Relaxed structures from a DFT study of interstitial Li at the P core of the Lomer edge dislocation in GaP (F-43m)

They can include metastable forms and reference structures, such as a clean host or a free molecule. Learned potentials proposed many of the starting structures, and made any amorphous part.

The defect in the dipole's cell (Ga280LiP280, charge +3), relaxed in r2SCAN:
561
Lattice="19.1433 -19.3605 -1.9294 19.1434 19.3605 1.9258 0 0 15.4207" pbc="T T T"
Ga 19.17 -17.304 -0.004
P 17.367 -15.868 -0.006
P 21.186 -15.924 -0.007
Ga 19.666 -11.777 -0.007
Ga 23.504 -11.816 -0.006
Ga 15.917 -11.672 -0.006
Ga 12.152 -11.506 -0.004
P 25.5 -10.467 -0.005
P 21.603 -10.398 -0.007
P 10.211 -10.251 -0.002
P 14.083 -10.259 -0.006
P 17.827 -10.337 -0.007
Ga 8.289 -6.419 0
Ga 12.133 -6.421 -0.006
Ga 15.889 -6.312 -0.008
Ga 19.609 -6.231 -0.006
Ga 23.466 -6.22 -0.005
Ga 27.391 -6.136 -0.004
Ga 31.326 -6.132 -0.004
P 10.21 -5.175 -0.001
P 6.459 -5.022 0.004
P 13.961 -5.026 -0.009
P 17.672 -4.844 -0.006
P 21.483 -4.836 -0.007
P 25.367 -4.779 -0.005
P 33.346 -4.774 -0.004
P 29.357 -4.663 -0.004
Ga 8.994 -1.208 0.003
Ga 11.428 -1.208 0
Ga 5.314 -0.795 0.001
Ga 15.096 -0.794 -0.007
Ga 1.461 -0.716 -0.001
Ga 18.953 -0.721 -0.008
Ga 22.862 -0.684 -0.012
Ga 35.867 -0.672 -0.005
Ga 26.801 -0.582 -0.005
Ga 31.922 -0.578 -0.005
Ga 20.464 2.055 1.85
P 18.784 -18.647 1.923
Ga 21.404 -14.558 1.921
Ga 17.588 -14.51 1.922
P 23.415 -13.214 1.921
P 19.548 -13.143 1.921
P 15.841 -12.993 1.922
Ga 10.211 -8.964 1.925
Ga 14.081 -8.97 1.922
Ga 17.837 -9 1.921
Ga 21.613 -9.009 1.921
Ga 25.496 -9.035 1.923
P 8.273 -7.705 1.928
P 12.147 -7.706 1.923
P 15.955 -7.623 1.921
P 19.703 -7.597 1.921
P 23.542 -7.622 1.922
P 27.425 -7.572 1.923
Ga 10.214 -3.903 1.925
Ga 6.563 -3.715 1.932
Ga 13.854 -3.723 1.917
Ga 17.481 -3.495 1.924
Ga 21.306 -3.471 1.922
Ga 25.247 -3.386 1.923
Ga 33.478 -3.376 1.924
Ga 29.364 -3.232 1.924
P 8.46 -2.448 1.928
P 11.963 -2.447 1.93
P 4.907 -2.13 1.927
P 15.508 -2.134 1.919
P 19.301 -2.076 1.913
P 23.158 -2.044 1.917
P 35.554 -2.033 1.923
P 27.165 -1.933 1.923
P 31.552 -1.929 1.923
Ga 7.865 1.818 1.925
Ga 12.537 1.822 1.921
Ga 3.889 2.008 1.925
Ga 16.495 2.013 1.899
Ga 24.2 2.115 1.92
Ga 34.529 2.118 1.922
Ga 27.713 2.574 1.923
Ga 31.01 2.576 1.923
P 10.209 2.974 1.925
P 5.997 3.316 1.922
P 14.409 3.325 1.926
P 18.372 3.459 1.897
P 22.225 3.509 1.921
P 25.771 3.775 1.925
P 32.95 3.775 1.922
P 29.36 4.123 1.924
Ga 8.275 7.408 1.925
Ga 12.146 7.412 1.925
Ga 16.059 7.563 1.923
Ga 19.902 7.6 1.924
Ga 23.651 7.693 1.927
Ga 27.415 7.855 1.925
P 10.211 8.874 1.926
P 14.063 8.901 1.926
P 17.963 8.971 1.928
P 21.742 9.03 1.928
P 25.484 9.102 1.928
Ga 16.104 13.149 1.926
Ga 19.955 13.137 1.927
Ga 23.676 13.055 1.93
P 18.084 14.532 1.926
P 21.891 14.52 1.927
P 17.367 -15.868 3.85
P 21.186 -15.924 3.849
Ga 19.667 -11.777 3.849
Ga 23.504 -11.816 3.849
Ga 15.917 -11.672 3.85
P 21.603 -10.398 3.849
P 14.083 -10.259 3.85
P 17.827 -10.337 3.848
Ga 15.888 -6.312 3.848
Ga 19.611 -6.233 3.85
P 13.962 -5.024 3.85
P 34.045 0.787 3.85
Ga 33.048 5.094 3.85
P 31.288 6.576 3.85
Ga 19.17 -17.304 3.851
Ga 12.152 -11.506 3.852
P 25.5 -10.467 3.85
P 10.211 -10.251 3.853
Ga 8.289 -6.419 3.856
Ga 12.134 -6.42 3.85
Ga 23.467 -6.221 3.851
Ga 27.392 -6.137 3.851
Ga 31.327 -6.132 3.852
P 10.21 -5.175 3.854
P 6.46 -5.021 3.859
P 17.674 -4.846 3.85
P 21.483 -4.837 3.851
P 25.367 -4.78 3.851
P 33.346 -4.774 3.852
P 29.358 -4.663 3.851
Ga 8.988 -1.212 3.857
Ga 11.419 -1.212 3.855
Ga 5.313 -0.795 3.856
Ga 15.033 -0.84 3.852
Ga 18.971 -0.772 3.853
Ga 1.461 -0.716 3.854
Ga 22.889 -0.702 3.853
Ga 35.867 -0.672 3.85
Ga 26.806 -0.584 3.852
Ga 31.922 -0.578 3.851
P 7.422 0.496 3.852
P 12.977 0.503 3.856
P 16.841 0.625 3.855
P 3.513 0.664 3.851
P 20.777 0.722 3.853
P 24.672 0.79 3.853
P 28.24 1.296 3.851
P 30.48 1.296 3.851
Li 18.671 2.088 3.855
Ga 10.208 4.446 3.853
Ga 6.162 4.704 3.851
Ga 14.251 4.71 3.856
Ga 18.15 4.867 3.855
Ga 21.981 4.858 3.855
Ga 25.667 5.093 3.853
Ga 29.357 5.368 3.851
P 8.254 5.959 3.853
P 12.165 5.963 3.854
P 16.134 6.164 3.856
P 20.027 6.232 3.856
P 23.728 6.369 3.855
P 27.423 6.575 3.853
Ga 10.213 10.32 3.853
Ga 14.073 10.334 3.854
Ga 17.954 10.362 3.856
Ga 21.729 10.368 3.857
Ga 25.485 10.393 3.855
P 16.026 11.745 3.855
P 23.612 11.741 3.858
P 12.143 11.791 3.854
P 19.864 11.769 3.855
Ga 18.265 15.906 3.853
Ga 22.079 15.874 3.855
P 20.266 17.296 3.852
P 18.784 -18.647 5.778
Ga 21.404 -14.558 5.777
Ga 17.588 -14.51 5.777
P 23.415 -13.214 5.776
P 19.548 -13.143 5.776
P 15.841 -12.993 5.777
Ga 10.211 -8.964 5.78
Ga 14.081 -8.97 5.777
Ga 17.837 -9 5.776
Ga 21.613 -9.009 5.777
Ga 25.496 -9.035 5.778
P 8.273 -7.705 5.783
P 12.147 -7.706 5.778
P 15.955 -7.623 5.776
P 19.703 -7.597 5.778
P 23.541 -7.622 5.778
P 27.425 -7.572 5.779
Ga 10.214 -3.903 5.782
Ga 6.563 -3.715 5.788
Ga 13.855 -3.723 5.78
Ga 17.481 -3.496 5.777
Ga 21.306 -3.471 5.781
Ga 25.247 -3.386 5.779
Ga 33.478 -3.376 5.779
Ga 29.364 -3.232 5.779
P 8.46 -2.448 5.785
P 11.962 -2.447 5.785
P 4.907 -2.129 5.782
P 15.508 -2.134 5.786
P 19.301 -2.077 5.792
P 23.158 -2.045 5.787
P 35.554 -2.033 5.778
P 27.165 -1.933 5.78
P 31.552 -1.929 5.779
Ga 7.865 1.817 5.781
Ga 12.536 1.822 5.789
Ga 3.889 2.008 5.78
Ga 16.494 2.013 5.811
Ga 24.2 2.115 5.787
Ga 34.529 2.118 5.777
Ga 27.713 2.574 5.78
Ga 31.01 2.576 5.779
P 10.208 2.975 5.782
P 5.997 3.316 5.778
P 14.408 3.324 5.786
P 18.372 3.459 5.813
P 22.225 3.509 5.789
P 25.771 3.775 5.781
P 32.95 3.775 5.777
P 29.36 4.123 5.779
Ga 8.275 7.408 5.781
Ga 12.146 7.412 5.783
Ga 16.059 7.562 5.788
Ga 19.901 7.6 5.788
Ga 23.651 7.693 5.783
Ga 27.415 7.855 5.78
P 10.211 8.874 5.781
P 14.064 8.901 5.783
P 17.963 8.971 5.784
P 21.742 9.03 5.785
P 25.484 9.102 5.782
Ga 16.104 13.149 5.782
Ga 19.955 13.136 5.783
Ga 23.676 13.055 5.786
P 18.084 14.532 5.781
P 21.891 14.52 5.782
Ga 20.463 2.056 5.857
Ga 19.17 -17.304 7.706
P 17.367 -15.868 7.705
P 21.186 -15.924 7.704
Ga 19.666 -11.777 7.704
Ga 23.504 -11.816 7.704
Ga 15.917 -11.672 7.705
Ga 12.152 -11.506 7.707
P 25.499 -10.467 7.706
P 21.603 -10.398 7.704
P 10.211 -10.251 7.708
P 14.083 -10.259 7.705
P 17.827 -10.337 7.704
Ga 8.289 -6.419 7.711
Ga 12.133 -6.422 7.707
Ga 15.889 -6.312 7.704
Ga 19.609 -6.231 7.705
Ga 23.466 -6.22 7.707
Ga 27.391 -6.136 7.707
Ga 31.326 -6.132 7.707
P 10.21 -5.175 7.71
P 6.46 -5.021 7.715
P 13.961 -5.026 7.708
P 17.672 -4.844 7.707
P 21.483 -4.836 7.71
P 25.367 -4.779 7.708
P 33.346 -4.774 7.707
P 29.357 -4.662 7.707
Ga 8.994 -1.209 7.712
Ga 11.429 -1.209 7.711
Ga 5.314 -0.795 7.711
Ga 15.096 -0.794 7.712
Ga 1.461 -0.716 7.709
Ga 18.953 -0.721 7.714
Ga 22.862 -0.684 7.717
Ga 35.867 -0.672 7.706
Ga 26.801 -0.582 7.709
Ga 31.922 -0.578 7.706
P 7.424 0.495 7.708
P 12.992 0.5 7.714
P 3.514 0.664 7.707
P 16.901 0.663 7.717
P 20.789 0.691 7.74
P 24.672 0.783 7.712
P 34.045 0.787 7.705
P 28.24 1.294 7.707
P 30.479 1.297 7.706
Ga 10.208 4.447 7.711
Ga 6.162 4.704 7.707
Ga 14.252 4.71 7.718
Ga 21.986 4.862 7.723
Ga 25.667 5.094 7.71
Ga 33.048 5.094 7.705
Ga 29.357 5.368 7.707
P 8.253 5.96 7.708
P 12.165 5.964 7.711
P 16.14 6.158 7.714
P 20.023 6.226 7.712
P 23.731 6.373 7.712
P 27.424 6.575 7.708
P 31.289 6.576 7.705
Ga 10.213 10.32 7.709
Ga 14.072 10.334 7.711
Ga 17.954 10.362 7.713
Ga 21.73 10.369 7.714
Ga 25.485 10.393 7.711
P 16.026 11.745 7.71
P 23.612 11.741 7.713
P 12.143 11.792 7.709
P 19.864 11.769 7.711
Ga 18.265 15.906 7.709
Ga 22.079 15.874 7.71
P 20.267 17.296 7.707
Ga 18.154 4.842 7.755
P 18.784 -18.647 9.633
Ga 21.403 -14.558 9.632
Ga 17.588 -14.51 9.632
P 23.414 -13.214 9.631
P 19.548 -13.143 9.631
P 15.841 -12.993 9.632
Ga 10.211 -8.964 9.636
Ga 14.081 -8.97 9.632
Ga 17.838 -9 9.631
Ga 21.612 -9.008 9.632
Ga 25.495 -9.034 9.634
P 8.273 -7.705 9.639
P 12.147 -7.707 9.634
P 15.955 -7.623 9.632
P 19.702 -7.596 9.632
P 23.541 -7.621 9.634
P 27.424 -7.572 9.634
Ga 10.215 -3.903 9.637
Ga 6.564 -3.713 9.643
Ga 13.86 -3.715 9.632
Ga 17.482 -3.49 9.634
Ga 21.302 -3.46 9.635
Ga 25.242 -3.383 9.636
Ga 33.478 -3.376 9.634
Ga 29.362 -3.231 9.635
P 8.462 -2.446 9.64
P 11.963 -2.446 9.641
P 4.908 -2.129 9.638
P 15.513 -2.129 9.636
P 19.296 -2.069 9.638
P 23.16 -2.042 9.64
P 35.554 -2.033 9.633
P 27.164 -1.933 9.636
P 31.552 -1.929 9.634
Ga 7.868 1.819 9.636
Ga 12.544 1.823 9.64
Ga 3.889 2.008 9.635
Ga 16.522 2.014 9.643
Ga 24.186 2.117 9.639
Ga 34.529 2.118 9.632
Ga 27.709 2.574 9.635
Ga 31.008 2.576 9.634
P 10.21 2.974 9.637
P 5.998 3.315 9.633
P 14.418 3.319 9.641
P 18.373 3.436 9.644
P 22.201 3.494 9.64
P 25.765 3.772 9.636
P 32.949 3.775 9.633
P 29.356 4.123 9.634
Ga 8.275 7.409 9.636
Ga 12.146 7.413 9.638
Ga 16.059 7.559 9.644
Ga 19.902 7.595 9.643
Ga 23.652 7.695 9.64
Ga 27.415 7.855 9.636
P 10.21 8.875 9.636
P 14.064 8.9 9.638
P 17.963 8.969 9.639
P 21.741 9.029 9.64
P 25.485 9.104 9.639
Ga 16.104 13.149 9.637
Ga 19.955 13.137 9.638
Ga 23.676 13.055 9.642
P 18.084 14.532 9.636
P 21.892 14.52 9.638
Ga 20.398 2.064 9.65
Ga 19.17 -17.304 11.561
P 17.367 -15.868 11.56
P 21.186 -15.924 11.559
Ga 19.667 -11.777 11.559
Ga 23.504 -11.816 11.559
Ga 15.918 -11.672 11.56
Ga 12.152 -11.506 11.562
P 25.5 -10.467 11.561
P 21.603 -10.397 11.559
P 10.211 -10.252 11.563
P 14.083 -10.259 11.56
P 17.827 -10.337 11.559
Ga 8.289 -6.419 11.567
Ga 12.134 -6.419 11.56
Ga 15.889 -6.31 11.558
Ga 19.61 -6.23 11.56
Ga 23.464 -6.218 11.561
Ga 27.39 -6.136 11.562
Ga 31.326 -6.131 11.562
P 10.21 -5.174 11.565
P 6.46 -5.021 11.57
P 13.962 -5.023 11.56
P 17.673 -4.844 11.561
P 21.481 -4.833 11.562
P 25.367 -4.78 11.562
P 33.346 -4.774 11.562
P 29.357 -4.662 11.562
Ga 8.995 -1.209 11.568
Ga 11.43 -1.208 11.566
Ga 5.315 -0.794 11.566
Ga 15.102 -0.793 11.563
Ga 1.461 -0.716 11.564
Ga 18.956 -0.717 11.563
Ga 22.848 -0.675 11.563
Ga 35.867 -0.671 11.561
Ga 26.797 -0.58 11.562
Ga 31.921 -0.577 11.561
P 7.424 0.495 11.562
P 12.995 0.5 11.567
P 3.514 0.664 11.562
P 16.903 0.664 11.565
P 20.779 0.709 11.564
P 24.667 0.784 11.563
P 34.045 0.787 11.56
P 28.238 1.294 11.562
P 30.478 1.296 11.561
Ga 10.209 4.448 11.564
Ga 6.162 4.704 11.562
Ga 14.256 4.711 11.566
Ga 18.159 4.815 11.565
Ga 21.98 4.858 11.565
Ga 25.665 5.093 11.563
Ga 33.048 5.094 11.56
Ga 29.356 5.368 11.561
P 8.253 5.96 11.563
P 12.166 5.963 11.565
P 16.147 6.153 11.566
P 20.018 6.222 11.566
P 23.728 6.369 11.565
P 27.423 6.574 11.563
P 31.288 6.575 11.56
Ga 10.213 10.321 11.564
Ga 14.072 10.334 11.565
Ga 17.954 10.361 11.566
Ga 21.729 10.368 11.567
Ga 25.486 10.394 11.566
P 16.026 11.745 11.565
P 23.612 11.741 11.568
P 12.142 11.792 11.564
P 19.864 11.769 11.566
Ga 18.265 15.906 11.564
Ga 22.08 15.874 11.566
P 20.267 17.296 11.563
P 18.784 -18.647 13.489
Ga 21.404 -14.558 13.487
Ga 17.588 -14.51 13.487
P 23.415 -13.214 13.486
P 19.548 -13.143 13.486
P 15.841 -12.993 13.488
Ga 10.21 -8.964 13.49
Ga 14.081 -8.97 13.487
Ga 17.838 -9 13.486
Ga 21.612 -9.008 13.487
Ga 25.495 -9.035 13.488
P 8.273 -7.706 13.494
P 12.147 -7.707 13.488
P 15.955 -7.624 13.486
P 19.702 -7.596 13.487
P 23.541 -7.621 13.488
P 27.425 -7.572 13.489
Ga 10.215 -3.902 13.492
Ga 6.564 -3.713 13.498
Ga 13.859 -3.715 13.485
Ga 17.482 -3.49 13.488
Ga 21.302 -3.46 13.488
Ga 25.242 -3.383 13.488
Ga 33.478 -3.376 13.489
Ga 29.362 -3.231 13.489
P 8.462 -2.446 13.496
P 11.963 -2.446 13.496
P 4.908 -2.129 13.492
P 15.513 -2.13 13.489
P 19.296 -2.069 13.488
P 23.16 -2.043 13.485
P 35.554 -2.033 13.489
P 27.164 -1.933 13.489
P 31.552 -1.929 13.489
Ga 7.868 1.819 13.491
Ga 12.544 1.823 13.491
Ga 3.889 2.008 13.49
Ga 16.523 2.013 13.486
Ga 20.398 2.064 13.478
Ga 24.186 2.118 13.489
Ga 34.529 2.118 13.487
Ga 27.708 2.574 13.489
Ga 31.008 2.576 13.488
P 10.21 2.974 13.491
P 5.997 3.316 13.488
P 14.418 3.319 13.492
P 18.373 3.436 13.487
P 22.201 3.494 13.49
P 25.765 3.773 13.49
P 32.949 3.775 13.487
P 29.356 4.123 13.489
Ga 8.275 7.409 13.491
Ga 12.146 7.413 13.491
Ga 16.059 7.558 13.488
Ga 19.902 7.596 13.49
Ga 23.652 7.695 13.49
Ga 27.415 7.855 13.49
P 10.211 8.875 13.491
P 14.064 8.9 13.492
P 17.963 8.969 13.493
P 21.741 9.028 13.494
P 25.485 9.103 13.492
Ga 16.104 13.15 13.492
Ga 19.955 13.137 13.493
Ga 23.676 13.055 13.496
P 18.084 14.532 13.492
P 21.892 14.52 13.493
P 7.424 0.495 15.417
P 12.992 0.5 15.419
P 3.514 0.663 15.417
P 16.901 0.662 15.413
P 20.789 0.691 15.387
P 24.672 0.784 15.415
P 34.045 0.787 15.415
P 28.24 1.294 15.416
P 30.479 1.297 15.416
Ga 10.208 4.447 15.417
Ga 6.162 4.704 15.416
Ga 14.252 4.71 15.414
Ga 18.154 4.843 15.376
Ga 21.986 4.862 15.408
Ga 25.667 5.094 15.416
Ga 33.048 5.094 15.415
Ga 29.357 5.368 15.416
P 8.253 5.96 15.418
P 12.165 5.964 15.419
P 16.14 6.159 15.419
P 20.024 6.226 15.421
P 23.731 6.373 15.418
P 27.424 6.575 15.418
P 31.289 6.576 15.415
Ga 10.213 10.32 15.419
Ga 14.072 10.334 15.418
Ga 17.954 10.362 15.419
Ga 21.73 10.369 15.421
Ga 25.485 10.393 15.421
P 16.026 11.745 15.42
P 23.612 11.741 15.423
P 12.143 11.792 15.419
P 19.864 11.769 15.421
Ga 18.265 15.906 15.419
Ga 22.08 15.874 15.421
P 20.267 17.296 15.418
